Calculations on Sr3Fe2O4Cl2 (I4/mmm) with r2SCAN+U yield a density of 4.62 g/cm³ and an energy above competing phases of 39 meV/atom.

Measurements on NaIn (Fd-3m) find a density of 4.7 g/cm³ (B32). With r2SCAN, we obtain for B32 NaIn a density of 4.66 g/cm³, an energy above competing phases of -25 meV/atom, a cohesive energy of 1.99 eV/atom and a states at Fermi level of 0.14 per eV per atom.

With r2SCAN+rVV10, we obtain for Tl3CaBr5 (Pnma) (no spin) a density of 5.56 g/cm³ and a cohesive energy of 3.18 eV/atom.

With r2SCAN+rVV10, we obtain for Li2BaEuSb2 (P-3m1) a density of 5.29 g/cm³, an energy above competing phases of 5 meV/atom, a cohesive energy of 3.37 eV/atom and a states at Fermi level of 0.10 per eV per atom.